InNi4La2Sb3 (P-4m2, #115); DFT-r2SCAN; mean interband ε2 from 800 to 2500 nm 22
Ba3Pt2Ag3 (Cmcm); DFT-r2SCAN; mean interband ε2 from 800 to 2500 nm 25
LaYGa3 (Cmcm); DFT-r2SCAN; mean interband ε2 from 800 to 2500 nm 27
Ga2IrRhLa (I-4m2, #119); DFT-r2SCAN; mean interband ε2 from 800 to 2500 nm 24
VMnRu (I4mm); DFT-r2SCAN; mean interband ε2 from 800 to 2500 nm 32
TbPd2Si (Pnma); DFT-r2SCAN; mean interband ε2 from 800 to 2500 nm 32
Pt9CuAl2 (P4/mmm); DFT-r2SCAN; mean interband ε2 from 800 to 2500 nm 39
NiLaGeSi (Cmcm, #63); DFT-r2SCAN; mean interband ε2 from 800 to 2500 nm 21
Pd4Ho3Ge4 (Immm, #71); DFT-r2SCAN; mean interband ε2 from 800 to 2500 nm 22
Ti2Te3Se (Pm, #6); r2SCAN+rVV10; mean interband ε2 from 800 to 2500 nm 22
AlIn2MgSr (I-4m2, #119); DFT-r2SCAN; mean interband ε2 from 800 to 2500 nm 20
ZnCoTi4 (P4/mmm, #123); DFT-r2SCAN; mean interband ε2 from 800 to 2500 nm 36
UB2C (R-3m, #166); DFT-r2SCAN; mean interband ε2 from 800 to 2500 nm 32
AlTaHf2 (P4/mmm, #123); DFT-r2SCAN; mean interband ε2 from 800 to 2500 nm 39
Y4PtAsTe2 (P2/m); r2SCAN+rVV10; mean interband ε2 from 800 to 2500 nm 13
AgLaSi (Immm, #71); DFT-r2SCAN; mean interband ε2 from 800 to 2500 nm 28
Ca2TaPt4Ge3 (P-4m2); DFT-r2SCAN; mean interband ε2 from 800 to 2500 nm 25
Ni2LaCaP2 (P-3m1, #164); DFT-r2SCAN; mean interband ε2 from 800 to 2500 nm 19
IrNiSi2 (Pmc21, #26); DFT-r2SCAN; mean interband ε2 from 800 to 2500 nm 13
AlIrSrSi2 (I-4m2, #119); DFT-r2SCAN; mean interband ε2 from 800 to 2500 nm 22
MgTi2Ni2 (P4/mbm); DFT-r2SCAN; mean interband ε2 from 800 to 2500 nm 40
AuTiSc2O (P4/mmm, #123); DFT-r2SCAN; mean interband ε2 from 800 to 2500 nm 27
SrCaZnSi3 (Fmmm); DFT-r2SCAN; mean interband ε2 from 800 to 2500 nm 14
Ga2IrY (Cmcm, #63); DFT-r2SCAN; mean interband ε2 from 800 to 2500 nm 25
Zr9S2 (I41/amd); DFT-r2SCAN; mean interband ε2 from 800 to 2500 nm 48
RhCuTe4 (P2/m, #10); r2SCAN+rVV10; mean interband ε2 from 800 to 2500 nm 28
La2Pd4GaSb3 (P-4m2); DFT-r2SCAN; mean interband ε2 from 800 to 2500 nm 23
NiFe3 (I4/mmm, #139); DFT-r2SCAN; mean interband ε2 from 800 to 2500 nm 25
Rh6ZnP4 (P-6m2); DFT-r2SCAN; mean interband ε2 from 800 to 2500 nm 26
SmLiGe2 (Pnma, #62); DFT-r2SCAN; mean interband ε2 from 800 to 2500 nm 18
Zn6AgPd5 (Cmmm, #65); DFT-r2SCAN; mean interband ε2 from 800 to 2500 nm 15
Ir3Ti2Ca (P4/mmm, #123); DFT-r2SCAN; mean interband ε2 from 800 to 2500 nm 29